Simulation summary

Q: What does RPA+ on HSE06's orbitals give for interstitial Ge diffusion in silica (SiO<sub>2</sub>) (α-quartz, doubly positive) (remark: this method missed its lab check)?
A: The migration barrier along [0 0 1] is 0.15 eV.

Q: What does r²SCAN give for a (100) slab of Zn<sub>3</sub>Ho (Pnma) (terminated by half a plane of Zn over Zn and Zn and, on the other side, terminated by half a plane of Zn over HoZn)?
A: The average surface energy of the two slab faces is 1.40 J/m2 and the half the trace of the mean surface stress tensor (tensile positive) is 0.5 N/m.

Q: What does r²SCAN give for a (010) slab of Sn<sub>2</sub>NiLa (Cmcm) (terminated by Sn over La)?
A: The surface energy γ is 1.12 J/m2.

Q: What does r²SCAN give for C migration by the interstitial mechanism in TiO2 (P42/mnm) (rutile, charge +4)?
A: The migration barrier along [0 0 1] is 0.85 eV and the upper-bound migration barrier for 3D percolation is 1.96 eV.

Task: estimate the r²SCAN with HSE06 band edges result for Cu vacancy in Cu2Ga2SeS3 (C2) (in the growth that favours it most).
Answer: defect formation energy at the valence band maximum (q = 0) 0.68 eV and defect formation energy at the valence band maximum (q = -1) 0.75 eV

Task: estimate the r²SCAN result for a (10-1) slab of CrScY<sub>2</sub>S<sub>6</sub> (P2<sub>1</sub>/c) (terminated by S over S and S).
Answer: surface energy γ 0.89 J/m2

Task: estimate the r²SCAN result for a (114) slab of Mn<sub>3</sub>Sr<sub>2</sub>As<sub>2</sub>O<sub>2</sub> (I4/mmm) (terminated by Mn over SrAs and, on the other side, terminated by SrAs over Mn<sub>2</sub>O<sub>2</sub>).
Answer: average surface energy of the two slab faces 1.01 J/m2 and half the trace of the mean surface stress tensor (tensile positive) 0.6 N/m

Task: estimate the r²SCAN+rVV10 result for a random substitutional alloy of ZnS<sub>0.511</sub>Te<sub>0.489</sub> (F-43m).
Answer: volume per atom 23.3 A^3/atom

Q: What does r²SCAN with HSE06 band edges give for S vacancy in K3VO3S (P21/m) (remark: further charges may be stable)?
A: The (+/0) donor level above the valence band is 2.49 eV and the (+/0) donor level below the conduction band is 1.84 eV.

Task: estimate the r²SCAN+U result for a random substitutional alloy of Sr<sub>0.8</sub>Ca<sub>0.2</sub>Ni<sub>4</sub>O<sub>8</sub> (R-3m).
Answer: average Ca–O nearest-neighbor distance 2.42 Å and average Sr–O nearest-neighbor distance 2.50 Å

Task: estimate the r²SCAN result for a neutral Pd monovacancy in PdP<sub>2</sub>O<sub>6</sub> (Pmna) (in the palladium-rich limit).
Answer: defect formation enthalpy ΔH<sub>f</sub> 4.20 eV

Q: What does r²SCAN give for the (100) surface of Fe3Pd4 (C2/m) (ending in Fe over Pd)?
A: The average surface stress (f<sub>xx</sub> + f<sub>yy</sub>)/2 (positive in tension) is 0.9 N/m.

Q: What does r²SCAN with HSE06 band edges give for Ba incorporated on the Cs sublattice in Cs<sub>2</sub>UO<sub>9</sub>P<sub>2</sub> (Pmmn) (4e site, x = 0.25, y = 0.07, z = 0.48, in the growth limit that most favours the defect) (remark: further charges may be stable)?
A: The defect formation energy at the valence band maximum (q = +1) is -2.47 eV and the defect formation energy at the valence band maximum (q = 0) is 0.46 eV.

Task: estimate the r²SCAN+rVV10 result for a (001) slab of LaCa<sub>2</sub>SrTe<sub>4</sub> (P2/m) (terminated by half a plane of SrCa over 2 Te).
Answer: vacuum work function 2.66 eV

Task: estimate the HSE result for interstitial Sb diffusion in zinc sulfide (ZnS) (zinc-blende, singly negative) (remark: In r2SCAN a form with the displaced host atom further from the guest, or the host further rearranged, lies up to 0.2 eV below the lowest compact form; this method missed its lab check).
Answer: energy barrier for migration in three dimensions 0.44 eV

Task: estimate the r²SCAN+rVV10 result for the (01-1) surface of Nd2(C2O4)3·6H2O (P-1) (ending in half a plane of C2H4 over O) (remark: 4f levels left out).
Answer: average surface stress (f<sub>xx</sub> + f<sub>yy</sub>)/2 (positive in tension) 0.7 N/m